Calculated properties

Within PBE+rVV10L, Na₃LiSb₂Nb₂O₁₂ (R3) (remark: doubtful: it includes the strain energy of another functional's geometry) is found to have an energy of mixing ΔE_mix (reference states: Li₂SbNbO₆ and Na₂SbNbO₆, both in space group R3) of 15.75 meV/atom.